Crystal; Symmetry; System; Method; Remark; Energy of substitution [eV]
alpha-cesium chloride; -; I-for-Cl substitution, 1 in 16; LDA; doubtful: it includes the strain energy of another functional's geometry; 1.00
nickel; -; substitutional Pt, 1 in 27; GGA-PBE; -; -0.16
Mg₃GaAlO₆; R3m, No. 160; F-for-O substitution (site 4 of 6), 1 in 24; SevenNet-l3i5 (machine-learned potential); -; 1.48
ordered Ge₀.₅Sn₀.₅O₂; Cmmm, No. 65; P-for-O substitution (next to 2 Ge and 1 Sn), 1 in 16; GGA-PBEsol; -; 5.86
TiNbB₂; Amm2, No. 38; Mo-for-Nb substitution, 1 in 7; BLYP; doubtful: it includes the strain energy of another functional's geometry; 0.04
2H-WSe2; P63/mmc; P substituting for Se, 1 in 16; LDA; doubtful: it includes the strain energy of another functional's geometry; 1.05
ilmenite-type zinc metagermanate; R-3, No. 148; Si-for-Ge substitution, 1 in 8; MACE-MPA-0+D3(BJ) (machine-learned potential); -; -2.80
KMo₂AgC₂; P-6m2, No. 187; Pt-for-Ag substitution, 1 in 4; GGA-PBE; -; -0.75
BiSbSTe₂; R3m, No. 160; Br-for-S substitution, 1 in 7; MACE-MPA-0+D3(BJ) (machine-learned potential); -; -0.09
ordered SnSi₁.₅Ge₁.₅C; Cm, No. 8; In-for-Sn substitution (3-fold site), 1 in 6; MACE-MPA-0 (machine-learned potential); doubtful: it relaxed to a cell whose proportions differ from the given one's by over 8%; -0.49
α-silicon nitride; -; O-for-N substitution (site 2 of 4), 1 in 16; GGA-PBEsol; -; 1.32
WNbS₂Se₂; P3m1, No. 156; Sb-for-S substitution (next to 3 W), 1 in 8; PBE+D3(BJ); -; 2.37
ordered Si₀.₅Ge₀.₅; Iba2, No. 45; Al-for-Ge substitution, 1 in 16; GGA-PBE; -; 0.10
TiNbAl₆; C2/m, No. 12; In-for-Al substitution (next to 8 Al, 1 Nb and 3 Ti), 1 in 18; PET-OMat-S (machine-learned potential); -; 0.84
TiVC₂; P4/mmm, No. 123; Sc-for-Ti substitution, 1 in 8; r²SCAN; doubtful: it includes the strain energy of another functional's geometry; 1.13
CdZn₂S₂Se; P3m1, No. 156; In-for-Zn substitution (next to 3 S and 1 Se), 1 in 8; GGA-PBEsol; -; 1.21
ordered GaSe₀.₇₅S₀.₂₅; P3m1, No. 156; Te-for-Se substitution (site 2 of 3), 1 in 12; PET-OMat-S+D3(BJ) (machine-learned potential); -; 0.68
H₂ZnSiO₄; Pm, No. 6; Sb-for-Si substitution, 1 in 4; PET-OMat-S (machine-learned potential); -; 4.50
CaPd5; P6/mmm; Sr substituting for Ca, under +1.6% of biaxial strain in the (0001) plane, 1 in 6; GGA-PBEsol; -; -0.09
HfZrSnSe₆; P3m1, No. 156; Bi-for-Se substitution (site 6 of 6), 1 in 24; vdW-DF-cx; doubtful: it includes the strain energy of another functional's geometry; 2.57
2H-molybdenum disulfide; P6₃/mmc, No. 194; Br-for-S substitution, under +0.75% of biaxial strain in the (0001) plane, 1 in 16; r2SCAN+D3(BJ)-ATM+SOC; -; 1.59
TaWSe2Te2; P3m1; Br substituting for Se (next to 3 Ta), under +2% of biaxial strain in the (0001) plane, 1 in 8; rev-vdW-DF2; -; -0.55
Hf₂ZrS₂Se₄; Cm, No. 8; Br-for-S substitution, 1 in 6; r2SCAN+rVV10; doubtful; 0.23
YRu₃AlSi; P-6m2, No. 187; Ti-for-Y substitution, 1 in 6; r²SCAN; doubtful: it includes the strain energy of another functional's geometry; 2.09